Calculated properties

[PET-OMat-S (machine-learned potential)] triclinic GaAlSTeSe (P1, no. 1): shear modulus (Hill average) = 17.62 GPa, Young's modulus (Hill average) = 42.50 GPa, highest zone-centre vibration of the computed cell = 451.5 cm⁻¹, energy of mixing from GaAlSSe2 and GaAlSTe2 in the Cc structure = 8.409 meV/atom, Poisson's ratio (Hill average) = 0.206, longitudinal speed of sound in a polycrystal = 3.439 km/s
[PBEsol+DMFT] triclinic Ta₂W₂Ru (P-1, no. 2): computed band gap = 0.00 eV
[optB86b-vdW] In2BiS (R-3m): volume = 26.6 Å³/atom
[HSE06 hybrid DFT] triclinic Ba₂Sr₂Ti₂Se₅S₃ (P1, no. 1): mean distance from Se to its nearest neighbour = 2.376 Å